{"compound": "Bi3Ca2Cd2K4Sb", "space_group": "Fmm2", "method": "DFT-LDA", "E_f [eV per atom]": -0.65}
{"compound": "AgAuCl6SnSr", "space_group": "R3", "method": "AM05", "remark": "doubtful: it includes the strain energy of another functional's geometry", "E_f [eV per atom]": -1.04}
{"compound": "Hf2Br5Cl", "space_group": "Amm2", "method": "DFT-LDA", "remark": "doubtful: it includes the strain energy of another functional's geometry", "E_f [eV per atom]": -1.69}
{"compound": "K2Na2O4Si", "space_group": "C2/m", "method": "SevenNet-l3i5+D3(BJ) (machine-learned potential)", "E_f [eV per atom]": -1.68}
{"compound": "SSe5W2Zr", "space_group": "P3m1", "method": "r²SCAN", "remark": "doubtful: it includes the strain energy of another functional's geometry", "E_f [eV per atom]": -0.72}
{"compound": "CdSe2Zn", "space_group": "I-42d", "method": "r2SCAN+SOC", "E_f [eV per atom]": -0.80}
{"compound": "CdMgO6Zn4", "space_group": "P3m1", "method": "r2SCAN+D3(BJ)", "E_f [eV per atom]": -1.75}
{"compound": "AuLaNiZn", "space_group": "R3m", "method": "DFT-LDA", "E_f [eV per atom]": -0.47}